Calculated properties

Fe3Ir4Ni2Si3 in P-3m1 was studied in AM05, where its spin polarization near the Fermi level equals -45.42 % and its highest spin magnetic moment among all atomic sites equals 2.795 μ_B.

Within GGA-PBEsol, In2CeAs2 in P-3m1 is found to have a spin polarization near the Fermi level of 73.86 % and a highest spin magnetic moment among all atomic sites of 0.902 μ_B.